Calculated properties

Task: estimate the ωB97M-V/SMD//B3LYP-D4 result for Ge–Sn bond oxidation by peracetic acid in water (GeH3–SnH3 cluster model of GeSn) (3 further explicit waters, etchant at 1 mol/L, one-step oxidation) (remark: this method missed its lab check; probably too high, as this functional overestimates saddles with a long O-O bond).
Answer: electronic energy of the transition state relative to the separated reactants (Ge-O forms, Sn-O forms, Ge-Sn breaks and O-O breaks) 94.0 kJ/mol